Simulation summary

According to Meep, on r²SCAN, Ca₃MoN₃ [P6₃/m, hexagonal] has a wire-grid extinction ratio (ER) at λ = 193 nm of 19.2 dB and a 193 nm transmittance as a wire-grid polarizer of 28 %.
At the Meep, on r²SCAN+rVV10 with the gap of HSE06 level, cubic CdTe shows a wire-grid extinction ratio (ER) at λ = 193 nm of 25.1 dB and a 193 nm transmittance as a wire-grid polarizer of 29 %.
According to an index that was given by hand, TaSbO4 [Pna21] (gap: HSE06, wavelength: 193, period: 100, width: 30, height: 150) (remark: with an index that was given by hand) has a wire-grid extinction ratio (ER) at λ = 193 nm of 62.9 dB, a 193 nm transmittance as a wire-grid polarizer of 28 %, a n (film, λ = 193 nm) of 2.21 and a film extinction coefficient at 193 nm of 1.18.
At the Meep, on r²SCAN with the gap of HSE06 level, BaMg₂N₂ [P3̄m1, trigonal] shows a wire-grid extinction ratio (ER) at λ = 193 nm of 37.3 dB and a 193 nm transmittance as a wire-grid polarizer of 25 %.
At the Meep, on r²SCAN+rVV10 with the gap of HSE06 level, Bi5Pd2Ge3Sb5O30 [C2] shows a wire-grid extinction ratio (ER) at λ = 193 nm of 59.6 dB and a 193 nm transmittance as a wire-grid polarizer of 28 %.
At the Meep, on r²SCAN with the gap of HSE06 level, Cs4Dy3BiSe2S6 [R-3m] shows a wire-grid extinction ratio (ER) at λ = 193 nm of 39.0 dB and a 193 nm transmittance as a wire-grid polarizer of 27 %.
At the Meep, on r²SCAN with the gap of HSE06 level, KBaYS₃ [C2/m, monoclinic] shows a wire-grid extinction ratio (ER) at λ = 193 nm of 37.8 dB and a 193 nm transmittance as a wire-grid polarizer of 25 %.
At the Meep, on r²SCAN+rVV10 with the gap of HSE06 level, In₇AlSb₈ [F4̄3m, cubic] shows a wire-grid extinction ratio (ER) at λ = 193 nm of 10.9 dB and a 193 nm transmittance as a wire-grid polarizer of 29 %.
According to Meep, on r²SCAN with the gap of HSE06, Na₂SnS₂F₂ [R3̄m, rhombohedral] has a wire-grid extinction ratio (ER) at λ = 193 nm of 35.4 dB and a 193 nm transmittance as a wire-grid polarizer of 25 %.
At the Meep, on r²SCAN with the gap of HSE06 level, Na₃Y₂ScS₆ [C2/m, monoclinic] shows a wire-grid extinction ratio (ER) at λ = 193 nm of 38.3 dB and a 193 nm transmittance as a wire-grid polarizer of 25 %.
At the Meep, on r²SCAN+U with the gap of HSE06 level, Ni₄Nb₂O₉ [Pnna, orthorhombic] shows a wire-grid extinction ratio (ER) at λ = 193 nm of 37.9 dB and a 193 nm transmittance as a wire-grid polarizer of 26 %.
At the Meep, on r²SCAN+rVV10 with the gap of HSE06 level, K2In2TeS3 [C2/c] shows a wire-grid extinction ratio (ER) at λ = 193 nm of 34.5 dB and a 193 nm transmittance as a wire-grid polarizer of 26 %.